Calculated properties

An O atom (bonded to 1 In and 2 Zn at 1.83 to 2.03 Å) in InGaZnO4 in a low-density amorphous state at 4.75 g/cm³ (quenched, defect-free, sample ID 2) was studied in HSE06 on r2SCAN geometries (remark: such values missed their lab check; a learned potential made the glass), where its NQCC C_Q for ¹⁷O equals 5.52 MHz.